[DFT-HSE06] alpha-calcium fluoride, Cr interstitial (remark: a lower state may be missing; this method missed its lab check on levels): 0–0 transition energy for hole capture starting from charge state +1 = 5.93 eV, relaxation energy for hole capture in charge state +1 = 2.23 eV, mean energy of the phonons coupled to hole capture by a centre of charge +1 = 45 meV, lower bound on the Huang–Rhys factor S for hole capture in charge state +1 = 49.3, crossing-point barrier for nonradiative multiphonon hole capture by the center in charge state +1 = 1.53 eV, luminescence peak if a centre of charge +1 captures a hole radiatively = 3.70 eV
[r2SCAN with HSE06 band edges] AlGa3P4 (No. 215), substitutional Re on the Ga site, an ordered alloy: E_ZPL (electron capture, initial charge +1) = 1.65 eV, Franck–Condon shift for electron capture at charge +1 = 0.10 eV, full width at half maximum of the emission band at room temperature for electron capture at charge +1 = 0.17 eV
[DFT-HSE06] MgSe2Zn (No. 115), substitutional Bi on the Mg site, an ordered alloy (remark: a lower state may be missing): 0–0 transition energy for hole capture starting from charge state 0 = 2.32 eV, relaxation energy for hole capture in charge state 0 = 0.81 eV, mean energy of the phonons coupled to hole capture by a centre of charge 0 = 15 meV, lower bound on the Huang–Rhys factor S for hole capture in charge state 0 = 52.7, crossing-point barrier for nonradiative multiphonon hole capture by the center in charge state 0 = 0.70 eV, luminescence peak if a centre of charge 0 captures a hole radiatively = 1.51 eV
[r2SCAN with HSE06 band edges] Al7BN8 (No. 8), substitutional Pd on the B site, an ordered alloy: E_ZPL (electron capture, initial charge 0) = 2.92 eV, Franck–Condon shift for electron capture at charge 0 = 0.57 eV, ⟨ħω⟩ (e⁻ capture, initial q = 0) = 82 meV, Huang–Rhys factor S (lower bound, electron capture, q = 0) = 7.0, classical activation energy for non-radiative electron capture by a centre of charge 0 = 2.40 eV, full width at half maximum of the emission band at room temperature for electron capture at charge 0 = 0.53 eV
[r2SCAN with HSE06 band edges] B3 aluminum phosphide, substitutional Nb on the Al site: E_ZPL (electron capture, initial charge +1) = 1.18 eV, Franck–Condon shift for electron capture at charge +1 = 0.17 eV, ⟨ħω⟩ (e⁻ capture, initial q = +1) = 46 meV, Huang–Rhys factor S (lower bound, electron capture, q = +1) = 3.7, classical activation energy for non-radiative electron capture by a centre of charge +1 = 1.50 eV, full width at half maximum of the emission band at room temperature for electron capture at charge +1 = 0.25 eV
[DFT-HSE06] Al3As4In (No. 215), substitutional B on the As site, an ordered alloy (remark: not converged with the cell's size): E_ZPL (electron capture, initial charge -1) = 1.44 eV, Franck–Condon shift for electron capture at charge -1 = 0.25 eV, ⟨ħω⟩ (e⁻ capture, initial q = -1) = 39 meV, Huang–Rhys factor S (lower bound, electron capture, q = -1) = 6.5, classical activation energy for non-radiative electron capture by a centre of charge -1 = 1.41 eV, emission peak energy for radiative electron capture in charge state -1 = 1.19 eV
[r2SCAN with HSE06 band edges + a polaron self-interaction correction] HfZrO4 (P-1), Ca on Zr's site, an ordered alloy (remark: a charge may not be stable): E_ZPL (electron capture, initial charge -1) = 4.20 eV, Franck–Condon shift for electron capture at charge -1 = 1.14 eV, ⟨ħω⟩ (e⁻ capture, initial q = -1) = 50 meV, Huang–Rhys factor S (lower bound, electron capture, q = -1) = 22.7, classical activation energy for non-radiative electron capture by a centre of charge -1 = 2.04 eV, full width at half maximum of the emission band at room temperature for electron capture at charge -1 = 0.65 eV
[DD-RSH-CAM] AlInP2 (No. 115), substitutional Ge on the In site (remark: a lower state may be missing; this method missed its lab check on levels): 0–0 transition energy for hole capture starting from charge state 0 = 1.96 eV, relaxation energy for hole capture in charge state 0 = 0.21 eV, mean energy of the phonons coupled to hole capture by a centre of charge 0 = 40 meV, lower bound on the Huang–Rhys factor S for hole capture in charge state 0 = 5.4, crossing-point barrier for nonradiative multiphonon hole capture by the center in charge state 0 = 3.59 eV, luminescence peak if a centre of charge 0 captures a hole radiatively = 1.75 eV
[r2SCAN with HSE06 band edges] Al3N4Y (No. 8), Ru interstitial, an ordered alloy (remark: a lower state may be missing; the guest may have taken a host atom's site): E_ZPL (electron capture, initial charge +2) = 1.87 eV, Franck–Condon shift for electron capture at charge +2 = 0.82 eV, ⟨ħω⟩ (e⁻ capture, initial q = +2) = 54 meV, Huang–Rhys factor S (lower bound, electron capture, q = +2) = 15.3, classical activation energy for non-radiative electron capture by a centre of charge +2 = 0.34 eV, full width at half maximum of the emission band at room temperature for electron capture at charge +2 = 0.56 eV
[r2SCAN with HSE06 band edges] zircon (ZrSiO4), Mg interstitial (remark: the carriers may be the host's own; a lower state may be missing; a charge may not be stable): 0–0 transition energy for hole capture starting from charge state +1 = 5.29 eV, relaxation energy for hole capture in charge state +1 = 0.67 eV, mean energy of the phonons coupled to hole capture by a centre of charge +1 = 94 meV, lower bound on the Huang–Rhys factor S for hole capture in charge state +1 = 7.1, crossing-point barrier for nonradiative multiphonon hole capture by the center in charge state +1 = 8.00 eV, photoluminescence linewidth at room temperature for recombination of a valence-band hole with the defect in charge state +1 = 0.61 eV
[DFT-HSE06] Al7N8Sc (No. 8), substitutional Pb on the Al site, an ordered alloy, on the 2a site with 4 N neighbours at a mean 1.91 Å (remark: a charge may not be stable; this method missed its lab check on levels): 0–0 transition energy for hole capture starting from charge state 0 = 3.15 eV, relaxation energy for hole capture in charge state 0 = 0.90 eV, mean energy of the phonons coupled to hole capture by a centre of charge 0 = 65 meV, lower bound on the Huang–Rhys factor S for hole capture in charge state 0 = 13.9, crossing-point barrier for nonradiative multiphonon hole capture by the center in charge state 0 = 1.40 eV, luminescence peak if a centre of charge 0 captures a hole radiatively = 2.25 eV
[r2SCAN with HSE06 band edges] MgSe4Zn3 (No. 215), substitutional Rh on the Zn site, an ordered alloy: E_ZPL (electron capture, initial charge +1) = 2.05 eV, Franck–Condon shift for electron capture at charge +1 = 0.35 eV, ⟨ħω⟩ (e⁻ capture, initial q = +1) = 23 meV, Huang–Rhys factor S (lower bound, electron capture, q = +1) = 15.2, classical activation energy for non-radiative electron capture by a centre of charge +1 = 2.09 eV, full width at half maximum of the emission band at room temperature for electron capture at charge +1 = 0.32 eV
[r2SCAN with HSE06 band edges] zircon-type hafnium silicate, substitutional vanadium on the Si site (remark: this method missed its lab check on levels): E_ZPL (electron capture, initial charge +1) = 3.72 eV, Franck–Condon shift for electron capture at charge +1 = 1.11 eV, ⟨ħω⟩ (e⁻ capture, initial q = +1) = 91 meV, Huang–Rhys factor S (lower bound, electron capture, q = +1) = 12.2, classical activation energy for non-radiative electron capture by a centre of charge +1 = 1.53 eV, full width at half maximum of the emission band at room temperature for electron capture at charge +1 = 0.77 eV
[r2SCAN+rVV10 with HSE06 band edges] AlSb (aluminum antimonide) (No. 216), substitutional Br on the Sb site: E_ZPL (electron capture, initial charge +1) = 0.90 eV, Franck–Condon shift for electron capture at charge +1 = 0.52 eV, ⟨ħω⟩ (e⁻ capture, initial q = +1) = 8 meV, Huang–Rhys factor S (lower bound, electron capture, q = +1) = 62.3, classical activation energy for non-radiative electron capture by a centre of charge +1 = 0.07 eV
[r2SCAN with HSE06 band edges] rhombohedral perovskite lanthanum aluminate, N interstitial (remark: a lower state may be missing): E_ZPL (electron capture, initial charge 0) = 2.67 eV, Franck–Condon shift for electron capture at charge 0 = 1.15 eV, ⟨ħω⟩ (e⁻ capture, initial q = 0) = 82 meV, Huang–Rhys factor S (lower bound, electron capture, q = 0) = 14.0, classical activation energy for non-radiative electron capture by a centre of charge 0 = 0.50 eV, full width at half maximum of the emission band at room temperature for electron capture at charge 0 = 0.76 eV